1. low-density amorphous InGaZnO₄ (5.24 g/cm³) with one O atom replaced by Cl, on O site, pre-defect bond distances to Ga/In/In = 1.82/2.15/2.19 Å: r²SCAN (remark: a learned potential made the glass; not checked against measurements; one site in one model) Fermi level, counted upwards from the conduction band minimum, at which the ion takes two electrons and parts into a neutral O vacancy and a distant ion (charge +1) 0.52 eV